{"formula": "orthorhombic CuHgTeCl", "sg": "Pbam, orthorhombic", "xc": "r2SCAN+rVV10", "nearest-neighbour Cu–Cl distance [Å]": 2.22, "nearest-neighbour Cu–Te distance [Å]": 2.50, "nearest-neighbour Hg–Te distance [Å]": 2.69}
{"formula": "Ti2MoGa3", "sg": "Cmmm", "xc": "r²SCAN", "minimum Ga–Ga interatomic distance [Å]": 2.67, "nearest-neighbour Mo–Ga distance [Å]": 2.70, "nearest-neighbour Ti–Ga distance [Å]": 2.70}
{"formula": "rhombohedral ordered NiTe₀.₅Se₀.₅", "sg": "R3m, rhombohedral", "xc": "r²SCAN", "nearest-neighbour Ni–Se distance [Å]": 2.26, "nearest-neighbour Ni–Te distance [Å]": 2.46}
{"formula": "monoclinic CsCu₂MoBr₈", "sg": "C2/m, monoclinic", "xc": "r2SCAN+U+rVV10", "nearest-neighbour Cu–Br distance [Å]": 2.29, "nearest-neighbour Mo–Br distance [Å]": 2.60, "nearest-neighbour Cs–Br distance [Å]": 3.61}